{"compound": "isolated-molecule (gas-phase) reaction Ti(CH3CH(CH3)O)4 + N2H4 → Ti(CH3CH(CH3)O)3(NH2NH) + CH3CH(CH3)OH", "method": "ωB97X-D3(BJ)", "Ti-N bond length in the first product (bond formed by the reaction) [angstrom]": 1.92, "Mayer bond index for the Ti-N bond formed in the first product": 1.32, "q_Hirshfeld(Ti) in product 1 [e]": 0.54, "H-O bond length in the second product (bond formed by the reaction) [angstrom]": 0.96, "MBO of the newly formed H–O bond in product 2": 0.98}